Computed values

Calculations on Hg5S2Te3 [I-4m2] with PET-OMat-S (machine-learned potential) yield an elastic stiffness constant C44 of 16.44 GPa, a VRH Poisson's ratio of 0.354, a polycrystalline P-wave velocity of 2.722 km s⁻¹, a polycrystalline shear wave velocity of 1.294 km s⁻¹ and a θD from the mean sound velocity of 135.4 K.

Calculations on RuIrCo [P3m1] with PET-OMat-S (machine-learned potential) yield an elastic stiffness constant C44 of 114.4 GPa, a VRH Poisson's ratio of 0.257, a polycrystalline P-wave velocity of 5.411 km s⁻¹, a polycrystalline shear wave velocity of 3.095 km s⁻¹ and a θD from the mean sound velocity of 433.2 K.

Calculations on LiSr2AuO4 [P4/mmm] with SevenNet-l3i5 (machine-learned potential) yield an elastic stiffness constant C44 of 29.35 GPa, a VRH Poisson's ratio of 0.265, a polycrystalline P-wave velocity of 4.627 km s⁻¹, a polycrystalline shear wave velocity of 2.616 km s⁻¹ and a θD from the mean sound velocity of 355.6 K.

With MACE-MPA-0 (machine-learned potential), we obtain for NaCdSi [P4/nmm] an elastic stiffness constant C44 of 15.57 GPa, a VRH Poisson's ratio of 0.309, a polycrystalline P-wave velocity of 3.711 km s⁻¹, a polycrystalline shear wave velocity of 1.951 km s⁻¹ and a θD from the mean sound velocity of 224.6 K.

Calculations on Pd2AuSn [P4/mmm] with MACE-MPA-0 (machine-learned potential) yield an elastic stiffness constant C44 of 32.64 GPa, a VRH Poisson's ratio of 0.385, a polycrystalline P-wave velocity of 3.645 km s⁻¹, a polycrystalline shear wave velocity of 1.579 km s⁻¹ and a θD from the mean sound velocity of 204.3 K.

Calculations on Sr8TiRuO12 [R-3] with MACE-MPA-0 (machine-learned potential) yield an elastic stiffness constant C44 of 44.90 GPa, a VRH Poisson's ratio of 0.282, a polycrystalline P-wave velocity of 5.518 km s⁻¹, a polycrystalline shear wave velocity of 3.038 km s⁻¹ and a θD from the mean sound velocity of 406.6 K.

Calculations on Fe3AlN4 [R3m] with MACE-MPA-0 (machine-learned potential) yield an elastic stiffness constant C44 of 35.62 GPa, a VRH Poisson's ratio of 0.320, a polycrystalline P-wave velocity of 5.910 km s⁻¹, a polycrystalline shear wave velocity of 3.043 km s⁻¹ and a θD from the mean sound velocity of 469.6 K.

With PET-OMat-S (machine-learned potential), we obtain for In3Ga2Sb4As [I-4m2] an elastic stiffness constant C44 of 28.94 GPa, a VRH Poisson's ratio of 0.274, a Vickers hardness (empirical model) of 3.273 GPa, a polycrystalline P-wave velocity of 3.611 km s⁻¹, a polycrystalline shear wave velocity of 2.014 km s⁻¹ and a θD from the mean sound velocity of 209.2 K.

With PET-OMat-S+D3(BJ) (machine-learned potential), we obtain for La2SnCl2 [R-3m] an elastic stiffness constant C44 of 12.79 GPa and a VRH Poisson's ratio of 0.257.

Calculations on WTiSiC3 [P3m1] with PET-OMat-S (machine-learned potential) yield an elastic stiffness constant C44 of 28.91 GPa and a VRH Poisson's ratio of 0.362.

With r2SCAN, we obtain for MgScRhPt [F-43m] an elastic stiffness constant C44 of 71.96 GPa, a VRH Poisson's ratio of 0.365, a polycrystalline P-wave velocity of 4.579 km s⁻¹, a polycrystalline shear wave velocity of 2.108 km s⁻¹ and a θD from the mean sound velocity of 280.6 K.

Calculations on LiNGeO [R-3] with MACE-MPA-0 (machine-learned potential) yield an elastic stiffness constant C44 of 18.01 GPa, a VRH Poisson's ratio of 0.350, a polycrystalline P-wave velocity of 4.540 km s⁻¹, a polycrystalline shear wave velocity of 2.179 km s⁻¹ and a θD from the mean sound velocity of 308.2 K.

Calculations on Y4InGaN2 [P-6m2] with MACE-MPA-0 (machine-learned potential) yield an elastic stiffness constant C44 of 44.94 GPa, a VRH Poisson's ratio of 0.253, a polycrystalline P-wave velocity of 4.895 km s⁻¹, a polycrystalline shear wave velocity of 2.815 km s⁻¹ and a θD from the mean sound velocity of 340.8 K.

Calculations on Hg2SnSiP4 [I-4] with PET-OMAD-S+D3(BJ) (machine-learned potential) yield an elastic stiffness constant C44 of 42.46 GPa, a VRH Poisson's ratio of 0.325, a polycrystalline P-wave velocity of 4.414 km s⁻¹, a polycrystalline shear wave velocity of 2.245 km s⁻¹ and a θD from the mean sound velocity of 266.6 K.

With MACE-MPA-0 (machine-learned potential), we obtain for La3AuN3 [P4/mmm] an elastic stiffness constant C44 of 47.18 GPa, a VRH Poisson's ratio of 0.279, a polycrystalline P-wave velocity of 4.396 km s⁻¹, a polycrystalline shear wave velocity of 2.435 km s⁻¹ and a θD from the mean sound velocity of 305.0 K.

Calculations on B6NP4As [P3m1] with GFN1-xTB (tight binding) yield an elastic stiffness constant C44 of 110.0 GPa, a VRH Poisson's ratio of 0.222, a Vickers hardness (empirical model) of 18.36 GPa, a polycrystalline P-wave velocity of 9.953 km s⁻¹, a polycrystalline shear wave velocity of 5.947 km s⁻¹ and a θD from the mean sound velocity of 876.3 K.

With SevenNet-0 (machine-learned potential), we obtain for NiCr2SnO6 [R3] an elastic stiffness constant C44 of 71.09 GPa, a VRH Poisson's ratio of 0.328, a polycrystalline P-wave velocity of 6.658 km s⁻¹, a polycrystalline shear wave velocity of 3.367 km s⁻¹ and a θD from the mean sound velocity of 507.4 K.

With MACE-MPA-0 (machine-learned potential), we obtain for WPd5Te [P4/mmm] an elastic stiffness constant C44 of 58.16 GPa, a highest zone-center phonon frequency of the computed cell of 204.8 cm⁻¹, a VRH Poisson's ratio of 0.329, a polycrystalline P-wave velocity of 4.105 km s⁻¹, a polycrystalline shear wave velocity of 2.075 km s⁻¹ and a θD from the mean sound velocity of 267.5 K.

Calculations on MnFe6Ni7 [P4/mmm] with PET-OMat-S (machine-learned potential) yield an elastic stiffness constant C44 of 120.2 GPa, a VRH Poisson's ratio of 0.285, a polycrystalline P-wave velocity of 5.694 km s⁻¹, a polycrystalline shear wave velocity of 3.124 km s⁻¹ and a θD from the mean sound velocity of 462.9 K.

Calculations on Sc5In4Tl [P4/mmm] with PET-OMAD-S (machine-learned potential) yield an elastic stiffness constant C44 of 52.59 GPa, a VRH Poisson's ratio of 0.279, a polycrystalline P-wave velocity of 4.151 km s⁻¹, a polycrystalline shear wave velocity of 2.299 km s⁻¹ and a θD from the mean sound velocity of 273.3 K.

Calculations on Ru5Ni2Si2Ge2 [P3m1] with PET-OMat-S (machine-learned potential) yield an elastic stiffness constant C44 of 26.15 GPa, a VRH Poisson's ratio of 0.394, a polycrystalline P-wave velocity of 5.398 km s⁻¹, a polycrystalline shear wave velocity of 2.255 km s⁻¹ and a θD from the mean sound velocity of 316.8 K.

Calculations on Ag6SeO6 [R-3] with SevenNet-0 (machine-learned potential) (remark: doubtful: it relaxed to a cell whose proportions differ from the given one's by over 8%) yield an elastic stiffness constant C44 of 20.98 GPa, a VRH Poisson's ratio of 0.427, a polycrystalline P-wave velocity of 3.141 km s⁻¹, a polycrystalline shear wave velocity of 1.120 km s⁻¹ and a θD from the mean sound velocity of 154.8 K.

With GFN1-xTB (tight binding), we obtain for Pd6Cu [R-3] an elastic stiffness constant C44 of 13.29 GPa, a VRH Poisson's ratio of 0.446, a polycrystalline P-wave velocity of 3.836 km s⁻¹, a polycrystalline shear wave velocity of 1.202 km s⁻¹ and a θD from the mean sound velocity of 163.6 K.

Calculations on Ta2Cr3Fe [R-3m] with MACE-MPA-0 (machine-learned potential) yield an elastic stiffness constant C44 of 76.38 GPa, a VRH Poisson's ratio of 0.340, a polycrystalline P-wave velocity of 5.209 km s⁻¹, a polycrystalline shear wave velocity of 2.567 km s⁻¹ and a θD from the mean sound velocity of 358.7 K.

With SevenNet-0 (machine-learned potential), we obtain for TiW2 [P63/mmc] an elastic stiffness constant C44 of 32.18 GPa, a VRH Poisson's ratio of 0.400, a polycrystalline P-wave velocity of 4.299 km s⁻¹, a polycrystalline shear wave velocity of 1.756 km s⁻¹ and a θD from the mean sound velocity of 228.2 K.

With SevenNet-0 (machine-learned potential), we obtain for KTlI2 [R-3m] an elastic stiffness constant C44 of 7.22 GPa, a VRH Poisson's ratio of 0.386, a polycrystalline P-wave velocity of 1.899 km s⁻¹, a polycrystalline shear wave velocity of 0.819 km s⁻¹ and a θD from the mean sound velocity of 76.66 K.

Calculations on Rh2CoSi [I4/mmm] with PET-OMat-S (machine-learned potential) yield an elastic stiffness constant C44 of 111.8 GPa, a VRH Poisson's ratio of 0.360, a polycrystalline P-wave velocity of 5.506 km s⁻¹, a polycrystalline shear wave velocity of 2.571 km s⁻¹ and a θD from the mean sound velocity of 369.4 K.

With MACE-MPA-0 (machine-learned potential), we obtain for Nb8Ru3Zn [P4/mmm] an elastic stiffness constant C44 of 43.62 GPa, a VRH Poisson's ratio of 0.401, a polycrystalline P-wave velocity of 5.190 km s⁻¹, a polycrystalline shear wave velocity of 2.107 km s⁻¹ and a θD from the mean sound velocity of 277.7 K.

Calculations on Nb7Pt [R-3m] with SevenNet-l3i5 (machine-learned potential) yield an elastic stiffness constant C44 of 27.39 GPa, a VRH Poisson's ratio of 0.440, a polycrystalline P-wave velocity of 4.733 km s⁻¹, a polycrystalline shear wave velocity of 1.555 km s⁻¹ and a θD from the mean sound velocity of 200.6 K.

Calculations on InAuSn [I4/mmm] with MACE-MPA-0 (machine-learned potential) yield an elastic stiffness constant C44 of 1.40 GPa and a VRH Poisson's ratio of 0.448.

Calculations on Fe2CoPt2Ni [P4mm] with EAM (force field) yield an elastic stiffness constant C44 of 96.39 GPa, a VRH Poisson's ratio of 0.373, a polycrystalline P-wave velocity of 4.269 km s⁻¹, a polycrystalline shear wave velocity of 1.921 km s⁻¹ and a θD from the mean sound velocity of 280.3 K.

With PET-OMat-S (machine-learned potential), we obtain for Fe3Co4Ge [P4/mmm] an elastic stiffness constant C44 of 120.2 GPa, a VRH Poisson's ratio of 0.305, a polycrystalline P-wave velocity of 5.524 km s⁻¹, a polycrystalline shear wave velocity of 2.925 km s⁻¹ and a θD from the mean sound velocity of 429.3 K.